Computed values

We ran r2SCAN+rVV10 on Fm-3m CaF2(110) on Pnma YScO3(100) and found that its ideal work of separation is 1.25 J/m2, its shortest interatomic distance across the interface is 2.24 Å and its interface dipole Δ is -1.47 eV. We ran r2SCAN+rVV10 with HSE06 band edges on cubic ZrO2(111) grown on cubic Ge(111) and found that its valence band discontinuity ΔEv (positive if higher in the film) is -3.53 eV and its conduction band discontinuity ΔEc (positive if higher in the film) is 0.798 eV. Experiment gives the interface of Ge with ZrO2 a valence band offset of 3.22 eV (Ge's edge is the higher, film, ultrathin interfacial GeOx or Zr-O-Ge bonding, synchrotron photoemission) and a conduction band offset of 1.79 eV (ZrO2's edge is the higher, film, oxide grown by PLD, XPS). We ran r2SCAN+rVV10 on P63/mmc MoTe2(0001) on Fm-3m Rb2PbCl6(111) and found that its ideal work of separation is 0.288 J/m2, its shortest interatomic distance across the interface is 3.77 Å and its interface dipole Δ is -0.935 eV. When cubic PrN(100) grown on hexagonal MoTe2(0001) is calculated with r2SCAN+rVV10 with HSE06 band edges (remark: 4f levels left out), the valence band discontinuity ΔEv (positive if higher in the film) is 0.818 eV and the conduction band discontinuity ΔEc (positive if higher in the film) is 0.0270 eV. We ran r2SCAN+rVV10 with HSE06 band edges on Pnma Sr3SiO(010) on Pnma Sr2Si(100) and found that its valence band discontinuity ΔEv (positive if higher in the film) is 0.610 eV and its conduction band discontinuity ΔEc (positive if higher in the film) is 0.502 eV. When tetragonal Cs2HgO2(001)/rhombohedral NaRhO2(10-14) is calculated with r2SCAN+rVV10, the ideal work of separation is 0.452 J/m2, the shortest interatomic distance across the interface is 2.30 Å and the interface dipole Δ is -2.73 eV. When trigonal SnSe2(0001)/hexagonal perovskite Ba5Ta4O15(0001) is calculated with r2SCAN+rVV10, the ideal work of separation is 0.297 J/m2, the shortest interatomic distance across the interface is 3.35 Å and the interface dipole Δ is 0.407 eV. We ran r2SCAN on the (110) face of Heusler FeCo2Si and found that its surface energy is 2.32 J/m2. When Pm-3m TmTl(100) on Fm-3m MgS(100) is calculated with r2SCAN+rVV10 with HSE06 band edges (remark: this method failed a lab check: a barrier's change between two metals on one substrate; 4f levels left out), the Schottky barrier Φn is 0.535 eV and the Schottky barrier Φp is 3.30 eV. When B2 NdCd(100)/monoclinic CoGe(001) is calculated with r2SCAN+rVV10, the shortest interatomic distance across the interface is 2.57 Å and the contact potential is -1.04 eV. We ran r2SCAN+rVV10 on tetragonal CaHCl(001)/cubic Si(100), coincidence cell 2 and found that its shortest interatomic distance across the interface is 2.42 Å and its interface dipole Δ is -0.471 eV. When orthorhombic SrCaSi(001) grown on rhombohedral KNdS2(0001) is calculated with r2SCAN+rVV10 with HSE06 band edges (remark: 4f levels left out), the valence band discontinuity ΔEv (positive if higher in the film) is 3.08 eV and the conduction band discontinuity ΔEc (positive if higher in the film) is 0.848 eV. When Cmcm V2B3(111) on P-3m1 SnS2(0001) is calculated with r2SCAN+rVV10 (remark: this method failed a lab check: work of separation), the ideal work of separation is 1.95 J/m2. When hexagonal Ti(0001)/cubic ScS(100) is calculated with r2SCAN+rVV10, the ideal work of separation is 2.38 J/m2, the shortest interatomic distance across the interface is 2.52 Å and the contact potential is 1.89 eV. We ran r2SCAN+rVV10 on P-62m CaAgP(10-10) on F-43m AlAs(111)A and found that its ideal work of separation is 1.63 J/m2 and its shortest interatomic distance across the interface is 2.33 Å. When P3121 GeO2(10-10) on P63/mmc ScAl3C3(0001) is calculated with r2SCAN+rVV10 with HSE06 band edges, the valence band discontinuity ΔEv (positive if higher in the film) is -4.69 eV and the conduction band discontinuity ΔEc (positive if higher in the film) is 0.0117 eV. We ran r2SCAN+rVV10 on orthorhombic Cu2SnTe3(010)/stannite-type Cu2CdGeTe4(103), coincidence cell 2 and found that its shortest interatomic distance across the interface is 2.54 Å and its interface dipole Δ is -0.216 eV. We ran r2SCAN+rVV10 with HSE06 band edges on hexagonal MoTe2(0001) grown on cubic GeTe(100) and found that its valence band discontinuity ΔEv (positive if higher in the film) is -0.760 eV and its conduction band discontinuity ΔEc (positive if higher in the film) is 0.167 eV. When B1 MgO(100) grown on tetragonal CuGaS2(110) is calculated with r2SCAN+rVV10 with HSE06 band edges, the valence band discontinuity ΔEv (positive if higher in the film) is -1.48 eV and the conduction band discontinuity ΔEc (positive if higher in the film) is 3.03 eV. We ran r2SCAN on an Os contact on Si(100) and found that its interface energy is 0.867 J/m2. We ran r2SCAN+rVV10 on H-phase Ti2AlN(0001)/hexagonal MoS2(0001) and found that its shortest interatomic distance across the interface is 2.38 Å and its interface dipole Δ is -0.145 eV. When cubic Cu3NbSe4(110)/cubic Mg2Sn(110) is calculated with r2SCAN+rVV10, the ideal work of separation is 0.803 J/m2, the shortest interatomic distance across the interface is 2.49 Å and the interface dipole Δ is -0.0690 eV. When 2L-Sb2Se2S is calculated with r2SCAN+rVV10 (remark: this method failed a lab check: work of separation), the W_sep is 0.295 J/m2. We ran r2SCAN+rVV10 with HSE06 band edges on cubic FeNi3(110) on top of cubic perovskite RbCaF3(110) (remark: this method failed a lab check: a barrier's change between two metals on one substrate) and found that its Schottky barrier Φn is 2.24 eV and its Schottky barrier Φp is 6.48 eV. When the CdSe–AlGaSb (Al fraction 0.6875) heterointerface on a (110) InAs substrate is calculated with HSE06+SOC (remark: this method failed a lab check: barrier for electrons), the conduction band discontinuity ΔEc (positive if higher in the second layer) is 1.22 eV. When trigonal AgScSe2(0001) grown on anosovite-type Ta3N5(001) is calculated with r2SCAN+rVV10 with HSE06 band edges, the valence band discontinuity ΔEv (positive if higher in the film) is 0.729 eV and the conduction band discontinuity ΔEc (positive if higher in the film) is -0.156 eV. We ran r2SCAN+rVV10 on paratellurite-structured TeO2(101) with a Pt(111) overlayer (remark: this method failed a lab check: a work of adhesion's change between two substrates) and found that its ideal work of separation is 0.920 J/m2, its min(W_sep, 2γ_metal) is 0.921 J/m2 and its angle of contact is 124 °. We ran r2SCAN+rVV10 with HSE06 band edges on orthorhombic Ba2ZnSb2(010) grown on orthorhombic LiC(011) and found that its valence band discontinuity ΔEv (positive if higher in the film) is 3.57 eV and its conduction band discontinuity ΔEc (positive if higher in the film) is -0.463 eV. We ran r2SCAN+rVV10 with HSE06 band edges on rhombohedral NaYS2(10-14) grown on cubic Ge(100) and found that its valence band discontinuity ΔEv (positive if higher in the film) is -2.63 eV and its conduction band discontinuity ΔEc (positive if higher in the film) is -0.116 eV. We ran r2SCAN+rVV10 with HSE06 band edges on R-3m AgScO2(0001) on I4/mmm BaO2(001) and found that its valence band discontinuity ΔEv (positive if higher in the film) is 0.773 eV and its conduction band discontinuity ΔEc (positive if higher in the film) is 0.438 eV. We ran r2SCAN+rVV10 on cubic LiCl(100)/cubic ZnS(100) and found that its ideal work of separation is 0.304 J/m2, its shortest interatomic distance across the interface is 2.50 Å and its interface dipole Δ is -1.15 eV. When ZrRhGa [P-62m] is calculated with r2SCAN, the theoretical electronic band gap is 0.00 eV.